First-principles data

We ran r2SCAN+rVV10 on N,H-codoped polar orthorhombic ZrO2 (Pca2_1) with N on 1.56% and H on 1.56% of the anion sites (Zr32O62NH supercell, cell shape and volume relaxed to zero stress) (remark: not checked against measurements) and found that its mean optical permittivity is 5.13.
We ran HSE06 on P42/nmc tetragonal Hf0.5Zr0.5O2:(La,H), La on 6.25% of cation sites, H on 3.12% of anion sites (fully relaxed, single Hf15Zr15La2O62H2 SQS) (remark: not checked against measurements; the tetragonal cell is distorted, and is tetragonal only on average) and found that its mean optical permittivity is 4.58.
We ran PBEsol on P42/nmc tetragonal HfO2:(Y,H), Y on 3.12% of cation sites, H on 1.56% of anion sites (fully relaxed, single Hf31YO63H SQS) (remark: not checked against measurements) and found that its mean optical permittivity is 5.17.
When P42/nmc tetragonal Hf0.5Zr0.5O2:(Y,Cl), Y on 6.25% of cation sites, Cl on 3.12% of anion sites (fully relaxed, single Hf15Zr15Y2O62Cl2 SQS) is calculated with r2SCAN+rVV10 (remark: not checked against measurements; the tetragonal cell is distorted, and is tetragonal only on average), the mean optical permittivity is 4.86.
When (Ge, Ce) co-doped monoclinic Hf0.5Zr0.5O2 (P21/c) with 3.12% Ge and 3.12% Ce on the cation sites (fully relaxed, single Hf15Zr15GeCeO64 SQS) is calculated with r2SCAN+rVV10 (remark: not checked against measurements), the mean optical permittivity is 4.77.
We ran HSE06 on tetragonal P42/nmc Hf0.5Zr0.5O2 with Ba and Ta substituting 3.12% and 6.25% of the cations, respectively (fully relaxed, single Zr15Hf14Ta2BaO64 SQS) (remark: not checked against measurements; the tetragonal cell is distorted, and is tetragonal only on average) and found that its mean optical permittivity is 4.53.
We ran PBEsol on (Al, V) co-doped monoclinic Hf0.5Zr0.5O2 (P21/c) with 9.38% Al and 9.38% V on the cation sites (fully relaxed, single Hf13Zr13Al3V3O64 SQS) (remark: not checked against measurements) and found that its mean optical permittivity is 5.33.
We ran r2SCAN+rVV10 on tetragonal P42/nmc HfO2 with La and W substituting 6.25% and 3.12% of the cations, respectively (fully relaxed, single Hf29La2WO64 SQS) (remark: not checked against measurements; the tetragonal cell is distorted, and is tetragonal only on average) and found that its mean optical permittivity is 4.78.
We ran HSE06 on (Sr, Ta) co-doped monoclinic HfO2 (P21/c) with 3.12% Sr and 6.25% Ta on the cation sites (fully relaxed, single Hf29Ta2SrO64 SQS) (remark: not checked against measurements) and found that its mean optical permittivity is 4.30.
We ran r2SCAN+rVV10 on a tetragonal (P42/nmc) ZrO2 supercell with 12.5 Al atoms per 100 cation sites and 3.12 compensating vacancies per 100 O sites, with the dopants filling consecutive cation planes stacked along [001] of the polar phase (Zr28Al4O62 supercell, cell shape and volume relaxed to zero stress) (remark: not checked against measurements; the cell is held, and may deform if free) and found that its mean optical permittivity is 4.82.
When P42/nmc tetragonal ZrO2:(V,N), V on 3.12% of cation sites, N on 1.56% of anion sites (fully relaxed, single Zr31VO63N SQS) is calculated with r2SCAN (remark: not checked against measurements), the mean optical permittivity is 5.17.
When tetragonal (P42/nmc) HfO2 with Sc on 6.25% of the cation sites and H on 3.12% of the anion sites (stress-free, one quasi-random Hf30Sc2O62H2 cell) is calculated with HSE06 (remark: not checked against measurements; the cell is held, and may deform if free), the mean optical permittivity is 4.45.
When tetragonal (P42/nmc) Hf0.75Zr0.25O2 with Al on 6.25% of the cation sites and compensating vacancies on 1.56% of the O sites (stress-free, one quasi-random Hf23Zr7Al2O63 cell) is calculated with PBEsol (remark: not checked against measurements; the tetragonal cell is distorted, and is tetragonal only on average; the cell is held, and may deform if free), the mean optical permittivity is 5.12.
We ran r2SCAN on P42/nmc tetragonal ZrO2, Ca on 6.25% of cation sites, compensating O vacancies on 3.12% of O sites (in-plane lattice fixed to the polar phase's (111) plane at 0% biaxial strain, most stable orientation of this phase, one Zr30Ca2O62 special quasirandom structure) (remark: not checked against measurements; the tetragonal cell is distorted, and is tetragonal only on average) and found that its mean optical permittivity is 4.92.
We ran r2SCAN on (Sc, P) co-doped monoclinic HfO2 (P21/c) with 3.12% Sc and 3.12% P on the cation sites (fully relaxed, single Hf30ScPO64 SQS) (remark: not checked against measurements) and found that its mean optical permittivity is 4.45.
When (Y, Mo) co-doped monoclinic HfO2 (P21/c) with 6.25% Y and 3.12% Mo on the cation sites (fully relaxed, single Hf29Y2MoO64 SQS) is calculated with r2SCAN+rVV10 (remark: not checked against measurements), the mean optical permittivity is 4.69.
When polar Pca2₁ ZrO2 with cation-site Al and anion-site Cl fractions of 3.12% and 1.56% respectively (fully relaxed, single Zr31AlO63Cl SQS) is calculated with PBEsol (remark: not checked against measurements), the mean optical permittivity is 5.47.
When polar orthorhombic (Pca21) HfO2 with La on 3.12% of the cation sites, Y on 3.12% of the cation sites and compensating vacancies on 1.56% of the O sites (stress-free, one quasi-random Hf30LaYO63 cell) is calculated with PBEsol (remark: not checked against measurements), the mean optical permittivity is 5.10.
We ran r2SCAN+rVV10 on polar orthorhombic (Pca21) Hf0.5Zr0.5O2 with Se on 6.25% of the anion sites (stress-free, one quasi-random Hf16Zr16O60Se4 cell) (remark: not checked against measurements) and found that its mean optical permittivity is 5.53.
When (Y, V) co-doped monoclinic HfO2 (P21/c) with 6.25% Y and 6.25% V on the cation sites (fully relaxed, single Hf28Y2V2O64 SQS) is calculated with r2SCAN (remark: not checked against measurements), the mean optical permittivity is 4.74.